Calculated properties

amorphous SiO2 with 4.1 OH per nm², reaction C6H15OSi* + H* → C6H16OSi at a full inhibitor layer of butyl(dimethylamino)dimethylsilane (bound by SiMe2(nBu)(NMe2) + H* → SiC6H15* + C2H7N; 2.1 per nm²), 1.45 nm² cell by r2SCAN+rVV10 (remark: this method missed its lab check on layers' densities and losses; a higher saddle may lie on the way; an unconfirmed saddle; one patch of a glass that a learned potential made; the saddle covers only part of the step; the slab has a lower form) → activation barrier 2.04 eV